Simulation summary

Within r²SCAN, a Zn atom (neighbours O at 1.94, 1.98 and 2.02 Å; nearest metal Ga at 2.84 Å; 2.06 Å from the defect) at an O vacancy holding one H (charge 0; as H on metal; the missing O was bonded to 1 In, 1 Ga and 2 Zn; nearest metals Ga at 1.8 Å, Zn at 2.1 Å, In at 2.4 Å, Zn at 2.5 Å and Ga at 3.5 Å) in a-InGaZnO4 (cooling rate 3 K/ps) (remark: a learned potential made the glass; it may ionize in a larger cell; this form is never the stable one in HSE06) is found to have a net s spin on the atom (in its PAW sphere) of 0.047 electrons, a net p spin on the atom (in its PAW sphere) of 0.049 electrons and a net d spin on the atom (in its PAW sphere) of 0.009 electrons.